Calculated properties

| Crystal | Space group | System | Functional | Remark | Formation enthalpy [eV/atom] |
|---|---|---|---|---|---|
| Fe6Ga2Al | No. 12 | - | HSE | doubtful: it includes the strain energy of another functional's geometry | -0.12 |
| Ga4AlN2As3 | R3m | - | GGA-PBEsol | - | -0.20 |
| Ti2Co3NiSi2Ge2 | No. 5 | - | r²SCAN | - | -0.41 |
| ZrP2O6F2 | No. 164 | 2D slab, 1-layer-thick film | r2SCAN+D3(BJ)-ATM | - | -2.93 |
| Hf2Ti4BiSb | No. 2 | - | rMS-RPBEl | doubtful: it includes the strain energy of another functional's geometry | -0.30 |
| Hf5W | Cmmm | - | LDA | - | 0.07 |
| Co10NiCu | P3m1 | - | GGA-PBEsol | - | 0.02 |
| LaSc5Zn4 | P4/mmm | - | vdW-DF3-opt2 | doubtful: it includes the strain energy of another functional's geometry | -0.30 |